Calculated properties

compound, symmetry, system, functional, remark, result
WMoS2Se2, Cm, -, PBE+D3(BJ), -, mean atomic volume 18.6 Å^3/atom
Al3Co, Pm-3m, "(111) surface plane, 8.6 Å thick film", DFT (PBE), -, WF 4.26 eV
ordered W0.5Mo0.5O3, Pm, -, rVV10, -, formation energy -2.18 eV/atom
Mo4SSe7, P3m1, "neutral Se vacancy (site 1 of 7), 36-atom cell", r2SCAN+D3(BJ), -, average outward relaxation of the first-neighbor shell around the defect -0.026 Å; maximum change in position of a host atom 0.054 Å
Hf2GaSb3, P-4m2, -, DFT (PBE), -, average DOS within approximately ±0.4 eV of the Fermi level 0.406 states/eV per atom
L10 PtZn, P4/mmm, "(110) surface plane, 10.2 Å thick film", revPBE, doubtful: it includes the strain energy of another functional's geometry, surface energy σ 1.48 J/m²
ordered SnS0.75Se1.25, P1, -, DFT-LDA, -, calculated largest gap near EF 0.474 eV; calculated electronic gap between occupied and empty levels 0.474 eV
Hf6Ni16Ge7, Fm-3m, "Ge-site Sn (Sn_Ge) (site 2 of 2), 1/7 substitution", DFT (PBEsol), -, unit-cell edge length a 11.54 Å; average distance from the dopant site to its 8 nearest neighbors 2.460 Å; relative change in volume per atom 1.971 %